Q: What does HISS give for FeAu4(001) [I4/mmm] (film thickness 9.9 Å)?
A: The density of states within about 0.2 eV of the Fermi energy is 0.224 states/eV per atom, the spin polarization near the Fermi level is -15.61 % and the max. atomic spin moment ms is 3.507 Bohr magnetons.

Task: estimate the PBEsol+DMFT result for SrNi2Sb2(100) [P4/nmm] (film thickness 4.5 Å).
Answer: largest persistent d-electron local moment in the paramagnet 0.151 Bohr magnetons, largest instantaneous d-shell moment m_inst 0.982 Bohr magnetons and ratio of the quasiparticle effective mass to the band mass 1.370

Q: What does LDA give for neutral Zr_i in ZrTi2O6 [C2] (pure-element reservoirs, 36-atom supercell) (remark: doubtful: it includes the strain energy of another functional's geometry)?
A: The formation energy is 0.4 eV.

Q: What does HSEsol give for Tl2HSBr [P2_1/m]?
A: The theoretical band gap is 2.3 eV.

Q: What does r²SCAN give for S_Te (site 1 of 4) in Cd6HgSe3Te4 [Imm2] (1 out of 8)?
A: The cell length a is 4.492 Å, the b-axis lattice constant is 4.493 Å, the lattice constant c is 43.98 Å, the average distance from the dopant site to its 4 nearest neighbors is 2.578 Å and the volume change per atom is -2.321 %.

Q: What does GGA-PBEsol give for SrCF(010) [C2/m] (film thickness 10.2 Å)?
A: The valence band maximum below the vacuum level is 4.5 eV.

Q: What does CAM-B3LYP give for RbK2Nb3O9 [P3m1]?
A: The theoretical band gap is 7.1 eV.

Q: What does LDA give for neutral Po_i in RbIrPoO6 [P312] (pure-element reservoirs, 27-atom supercell) (remark: doubtful: it includes the strain energy of another functional's geometry)?
A: The formation energy is 0.1 eV.

Q: What does r²SCAN give for Mn3Al8CdSi [P1] (small pair separation)?
A: The minimum Cd–Cd separation is 2.821 Å.

Task: estimate the DD-r2SCANH result for Fe substituting for V in α-V2O5 [Pmmn] (1 in 8).
Answer: theoretical largest gap near EF 3.005 eV, theoretical energy gap between occupied and unoccupied states 3.005 eV, total spin moment per cell 3 Bohr magnetons and max. atomic spin moment ms 2.161 Bohr magnetons
Experimentally, undoped V2O5 (Pmmn) has a band gap of 2.23 eV.

Q: What does PET-MAD-S 1.6 (machine-learned potential) give for ZrTa2WC4 [I-4m2]?
A: The K0 is 271 GPa.

Q: What does TASK give for neutral Va_Mg (site 2 of 3) in Mg3Cd3S2Se4 [Cm] (cell size N_atoms = 36)?
A: The total spin moment per cell is 1.998 Bohr magnetons and the max. atomic spin moment ms is 0.291 Bohr magnetons.